Computed values

When polar orthorhombic (Pca21) ZrO2 with uncompensated vacancies on 1.56% of the O sites (clamped to the polar phase's (111) plane at 0% biaxial strain, in its own lowest orientation, Zr32O63 cell) is calculated with r2SCAN (remark: not checked against measurements), the shortest edge of the pseudocubic cell is 5.074 Å, the middle edge of the pseudocubic cell is 5.090 Å and the longest edge of the pseudocubic cell is 5.281 Å. When an In atom (bonded to 6 O; 2.72 Å from the defect) at interstitial H (charge +1; as a hydroxyl; nearest metals In at 2.5 Å, In at 2.6 Å, In at 2.7 Å, In at 2.8 Å and In at 3.0 Å) in amorphous In2O3 (a-In2O3) is calculated with LAK on r2SCAN geometries (remark: such values missed their lab check, which had only other elements; a learned potential made the glass), the quadrupole coupling C_Q of ¹¹⁵In is -172 MHz. When oxygen at an interstitial site near the junction of orthorhombic-phase Hf0.5Zr0.5O2(100) and amorphous SiO2 (3.0 Å into the orthorhombic Hf0.5Zr0.5O2 from interface 2, bonded to 1 Hf + 2 Zr at charge +1, bonded to 1 Hf + 2 Zr at charge -2, Fermi level at the VBM of orthorhombic Hf0.5Zr0.5O2, against O2 molecules) is calculated with r2SCAN (remark: one site in one model; the defect moves or rebonds away from this site; its depth differs with its charge; not checked against measurements), the formation energy (charge -1) is 3.18 eV and the formation energy (charge -2) is 4.28 eV. We ran BEEF-vdW on rev-vdW-DF2 geometries on an ordered monolayer of the thiol C18H38S (R-SH → RS* + ½ H2, R = octadecyl) on bare Al(111) (4.15 molecules per nm², 2 per cell) (remark: not checked against measurements; a thicker slab binds a little more weakly) and found that its reaction energy per molecule (from the uncoated surface and the gas, negative if favourable) is -2.17 eV. We ran PBEsol on Pca2₁ Hf0.5Zr0.5O2 with Y on 6.25% and P on 6.25% of the cation sites (no applied stress, one SQS realization with cell contents Hf14Zr14Y2P2O64) and found that its mean static permittivity (at fixed strain) is 24.5, its static permittivity along the long axis a (at fixed strain) is 21.3, its static permittivity along b (at fixed strain) is 25.0 and its static permittivity along the polar axis c (at fixed strain) is 27.3. We ran binary-encounter-Bethe (BEB) theory on Hartree-Fock orbitals with an ωB97M-V threshold on gaseous ZnMe(NCO) (name: (isocyanato)(methyl)zinc) (remark: this method missed its lab check) and found that its peak total electron-impact ionization cross section is 9.83 Å². We ran r2SCAN on an O atom (bonded to 1 In, 2 Ga and 1 Zn; 2.54 Å from the defect) at interstitial H (charge +1; as a hydroxyl; nearest metals Zn at 2.3 Å, In at 2.4 Å, Ga at 2.6 Å, In at 2.6 Å and Ga at 2.8 Å) in amorphous indium gallium zinc oxide with an atomic ratio of In:Ga:Zn = 1:2:1 (remark: not checked against measurements; a learned potential made the glass; without the cell's charged background, about 0.2 eV higher per unit of positive charge; with the core hole its sign may differ) and found that its initial-state O 1s binding-energy shift (relative to its element's mean in the defect-free film) is 0.73 eV and its initial-state O 1s binding-energy shift (relative to the same atom without the defect) is 0.04 eV. We ran rev-vdW-DF2 on an ordered monolayer of the carboxylic acid C12H22O2 (R-COOH → RCOO* + ½ H2, R = undec-10-enyl) on bare Ru(0001) surface (1-molecule cell, 3.97 molecules/nm²) (remark: this kind of calculation missed its lab check) and found that its monolayer thickness (from the uncoated surface's top atom to the molecules', not counting H) is 13.0 Å.